Simulation summary

HSE06 hybrid DFT predicts that In2Al4As5Sb (P3m1) has a computed smallest direct gap of 1.048 eV.